AcFeO6I (space group P312) | GGA-PBEsol (remark: doubtful) | energy of formation: -1.63 eV/atom
Zr$_{2}$MnRh (space group Immm, no. 71) | r2SCAN-L (remark: doubtful: it includes the strain energy of another functional's geometry) | energy of formation: -0.44 eV/atom
Ca$_{2}$LuAu$_{7}$P$_{3}$ (space group I$\bar{4}$m2, no. 119) | MACE-MPA-0 (machine-learned potential) | energy of formation: -0.55 eV/atom
Ge$_{4}$Sn$_{2}$S$_{3}$Se$_{3}$ (space group Cm, no. 8) | GGA-PBEsol | energy of formation: -0.31 eV/atom
C$_{4}$Br$_{2}$F$_{6}$Te (space group C2/c, no. 15) | r2SCAN+D3(BJ) | energy of formation: -0.88 eV/atom
TiNbAlC (space group P-3m1) | rSCAN (remark: doubtful: it includes the strain energy of another functional's geometry) | energy of formation: -0.71 eV/atom
rocksalt tin carbide | r²SCAN | energy of formation: 1.22 eV/atom
RuS2 (space group P63/mmc) | DFT-LDA (remark: doubtful: it includes the strain energy of another functional's geometry) | energy of formation: -0.30 eV/atom; vs measured: RuS2 (Pa-3): formation enthalpy -47 kcal/mol (298 K)
manganese disulfide (space group Fmm2, no. 42) | DFT-LDA (remark: doubtful: it includes the strain energy of another functional's geometry) | energy of formation: -0.45 eV/atom; vs measured: MnS2 (Pa-3): formation enthalpy -224 kJ/mol (298 K)
InAl$_{4}$N$_{2}$Sb$_{3}$ (space group R3m, no. 160) | GGA-PBEsol | energy of formation: 0.00 eV/atom
RbO4Cl (space group P42/nmc) | DFT-LDA (remark: doubtful: it includes the strain energy of another functional's geometry) | energy of formation: -0.96 eV/atom; vs measured: RbO4Cl (Pnma): formation enthalpy -437.19 kJ/mol, or -0.7552 eV/atom (298 K)
HNiTe$_{2}$ (space group Pmn2$_{1}$, no. 31) | BEEF-vdW (remark: doubtful: it includes the strain energy of another functional's geometry) | energy of formation: 0.04 eV/atom
Y$_{6}$Al$_{2}$CN (space group P4/mmm, no. 123) | LAK (remark: doubtful: it includes the strain energy of another functional's geometry) | energy of formation: -0.79 eV/atom
Ru$_{3}$Pt$_{2}$PdNi$_{6}$ (space group Pmm2, no. 25) | GGA-PBEsol | energy of formation: 0.13 eV/atom
Hf$_{2}$WS$_{4}$Se$_{2}$ (space group Cm, no. 8) | r2SCAN+D3(BJ) (remark: doubtful: it includes the strain energy of another functional's geometry) | energy of formation: -1.29 eV/atom
ScGaGe (space group Cmcm, no. 63) | GGA-PBEsol | energy of formation: -0.60 eV/atom
LaRhTl$_{4}$Si$_{2}$ (space group P4/mmm, no. 123) | vdW-DF3-opt1 | energy of formation: -0.05 eV/atom
Zr$_{2}$Pt$_{3}$SSe$_{9}$ (space group Cm, no. 8) | r2SCAN+D3(BJ) | energy of formation: -0.87 eV/atom
Pd$_{6}$Cu$_{2}$B (space group Fm$\bar{3}$m, no. 225) | DFT-LDA (remark: doubtful: it includes the strain energy of another functional's geometry) | energy of formation: -0.10 eV/atom
MgPd$_{2}$Ag (space group Fm$\bar{3}$m, no. 225) | AM05 | energy of formation: -0.42 eV/atom
Rh$_{8}$Cu (space group I4/mmm, no. 139) | r²SCAN | energy of formation: 0.06 eV/atom
In$_{2}$AlSb$_{3}$ (space group Cmcm, no. 63) | HSE (remark: doubtful: it includes the strain energy of another functional's geometry) | energy of formation: 0.01 eV/atom
Ni$_{7}$CuN$_{2}$ (space group P4/mmm, no. 123) | GGA-PBEsol | energy of formation: -0.03 eV/atom
rocksalt mercury selenide (space group Fm$\bar{3}$m, no. 225) | GGA-PBEsol | energy of formation: -0.12 eV/atom; vs measured: HgSe (F-43m): formation enthalpy -10.4 kcal/mol (298 K)
RhCo$_{3}$Ag (space group R3m, no. 160) | vdW-DF-cx (remark: doubtful: it includes the strain energy of another functional's geometry) | energy of formation: 0.25 eV/atom
Sb$_{4}$O$_{2}$S$_{2}$TeSe (space group P$\bar{1}$, no. 2), P$\bar{1}$ atomic arrangement with 67% mixed pairs | r2SCAN+D4 (remark: doubtful: it includes the strain energy of another functional's geometry) | energy of formation: -0.67 eV/atom
Mg4GaPb5 (space group P4/mmm) | r²SCAN | energy of formation: -0.02 eV/atom
Pt4Cu3AgSb8 (space group P-3m1) | r²SCAN | energy of formation: -0.26 eV/atom
SrY4Te5 (space group R-3m) | r²SCAN | energy of formation: -1.63 eV/atom
ReMn2Ga (space group Fm-3m) | r²SCAN | energy of formation: 0.13 eV/atom
Cd$_{2}$SnS$_{3}$ (space group Immm, no. 71) | HSE (remark: doubtful: it includes the strain energy of another functional's geometry) | energy of formation: -0.50 eV/atom
Pb4Po3Te (space group Pm-3m) | PET-MAD-S 1.6 (machine-learned potential) | energy of formation: -0.34 eV/atom